Computed values

When ordered Na0.25Li0.75H in P4/mmm is calculated with r2SCAN meta-GGA, the energy of formation is -0.4 eV per atom.
We ran r2SCAN meta-GGA on BaO2Pt in Cmcm and found that its energy of formation is -1.8 eV per atom.
We ran r2SCAN meta-GGA on HfTeTi2 in P4/mmm and found that its energy of formation is -0.3 eV per atom.
We ran r2SCAN meta-GGA on FIrLi2 in R-3m and found that its energy of formation is -1.7 eV per atom.
When BMg2Pt2 in P4/mbm is calculated with GGA-PBEsol, the energy of formation is -0.5 eV per atom.
We ran r2SCAN+rVV10 on BFTi in Cmcm and found that its energy of formation is -1.9 eV per atom.
We ran r2SCAN meta-GGA on Cs2Te2O5 in Amm2 and found that its energy of formation is -1.4 eV per atom.
We ran r2SCAN meta-GGA on CaCo4LiSi4 in P4/mmm and found that its energy of formation is -0.4 eV per atom.
When AlBMgO4 in Pnma is calculated with r2SCAN+rVV10, the energy of formation is -3.1 eV per atom.
We ran r2SCAN+rVV10 on GaSb in I-4m2 and found that its energy of formation is 0.1 eV per atom. Experimentally, GaSb (F-43m) has a formation enthalpy of -41.8 kJ/mol, or -0.217 eV/atom (298 K).
We ran r2SCAN meta-GGA on Sc3Mg3RhPd2 in P-62m and found that its energy of formation is -0.6 eV per atom.
When LiScSe2 in P3m1 is calculated with r2SCAN+rVV10, the energy of formation is -1.8 eV per atom.